Computed values

r2SCAN+rVV10 gives orthorhombic CrCoCs<sub>2</sub>S<sub>4</sub> [#70] a mean atoms-in-molecules (AIM) basin volume for Cs of 37.2 Å3, a mean atoms-in-molecules (AIM) basin volume for Co of 12.4 Å3, a mean atoms-in-molecules (AIM) basin volume for Cr of 10.3 Å3 and a mean atoms-in-molecules (AIM) basin volume for S of 32.2 Å3.
r²SCAN gives tetragonal Al<sub>4</sub>Ni<sub>3</sub>Co [#123] a mean atoms-in-molecules (AIM) basin volume for Co of 18.2 Å3, a mean atoms-in-molecules (AIM) basin volume for Ni of 17.6 Å3 and a mean atoms-in-molecules (AIM) basin volume for Al of 5.6 Å3.